CaTiPt2Al (I-4m2) by DFT-PBEsol → lowest q = 0 optical phonon frequency ν$_{opt}$ (minus sign if imaginary) 104.9 cm^-1, phonon resistivity ρ$_{ph}$ perpendicular to c at T = 300 K 49.72 μΩ-cm, phonon-induced electrical resistivity in the c direction at 300 K 79.53 μΩ-cm, total EPC strength λ 0.508, electronic mean free path ℓ at 300 K 2.889 nm